Computed values

compound & space group & theory & L* value & colour parameter a* & CIELAB yellow-blue coordinate b* & chroma (C*$_{ab}$) \\
\hline
tetragonal Ba-Cu-Zn-Sn compound BaCuZnSn$_2$ & I-4m2 & r2SCAN meta-GGA & 78 & -5 & -1 & 5 \\
Ti3Pd2Si3 & Cmcm & r2SCAN meta-GGA & 76 & 0.00 & 3 & 3 \\
orthorhombic La-Au-Zn compound LaAu$_2$Zn & Pnma & r2SCAN meta-GGA & 81 & -2 & 6 & 6 \\
monoclinic silver magnesium tin sulfide Ag$_3$Mg$_2$SnS$_6$ & C2/m & r2SCAN meta-GGA & 55 & -1 & -1 & 1 \\
tetragonal V-Mo compound VMo$_7$ & P4/mmm & r2SCAN meta-GGA & 81 & 0.00 & 1 & 1 \\
monoclinic palladium gold hydride Pd$_5$AuH$_4$ & C2/m & r2SCAN meta-GGA & 81 & -1 & 5 & 5 \\
monoclinic V-W-Al compound V$_2$W$_6$Al & C2/m & r2SCAN meta-GGA & 81 & 0.00 & 3 & 3 \\
cubic Rh-Cu compound RhCu$_7$ & Fm-3m & r2SCAN meta-GGA & 87 & -2 & 5 & 5 \\
monoclinic nickel gallium silicide Ni$_8$Ga$_2$Si & C2/m & r2SCAN meta-GGA & 81 & 0.00 & 8 & 8 \\
tetragonal ordered Mg$_3$In$_{0.8}$Ga$_{0.2}$ & P4/mmm & r2SCAN meta-GGA & 92 & 2 & -1 & 2 \\
tetragonal calcium gold silicide Ca$_2$Au$_5$Si & I4mm & r2SCAN meta-GGA & 84 & 0.00 & 0.00 & 1 \\
cubic La-Ni-Au compound LaNi$_4$Au & F-43m & r2SCAN meta-GGA & 82 & -1 & 6 & 6 \\
rhombohedral La$_8$Ge$_3$Te$_4$S & R-3m & r2SCAN+rVV10 & 62 & 0.00 & -1 & 1 \\
orthorhombic Mo-Pt compound MoPt$_3$ & Pmmn & r2SCAN meta-GGA & 85 & 0.00 & 0.00 & 0.00 \\
orthorhombic Mn-Cu-Zn-Ga compound MnCuZnGa & Pmmm & r2SCAN meta-GGA & 81 & 1 & 4 & 4 \\
tetragonal zirconium copper silicide ZrCu$_6$Si$_2$ & P4/mmm & r2SCAN meta-GGA & 75 & 3 & -3 & 4 \\
ZrPt5As & P4/mmm & r2SCAN meta-GGA & 80 & 0.00 & -4 & 4 \\
monoclinic Sr-Pd-Ga compound Sr$_3$Pd$_3$Ga$_8$ & C2/m & r2SCAN meta-GGA & 83 & -1 & 5 & 5 \\
cubic magnesium nickel phosphide MgNi$_{10}$P$_3$ & Fm-3m & r2SCAN meta-GGA & 77 & 6 & 3 & 7 \\
Ho3Cu4Sn4 & Immm & r2SCAN meta-GGA & 75 & -1 & -2 & 2 \\
orthorhombic barium indium silicide Ba$_3$In$_2$Si$_2$ & Immm & r2SCAN meta-GGA & 71 & 1 & -4 & 4 \\
tetragonal Y-Pt-In compound YPt$_2$In$_7$ & I4/mmm & r2SCAN meta-GGA & 83 & 1 & -4 & 4 \\
hexagonal Ni-Zn compound Ni$_5$Zn & P-62m & r2SCAN meta-GGA & 84 & 2 & 4 & 5 \\
monoclinic Sr-Pd-Pt compound Sr$_2$Pd$_2$Pt & C2/c & r2SCAN meta-GGA & 73 & 1 & 0.00 & 1 \\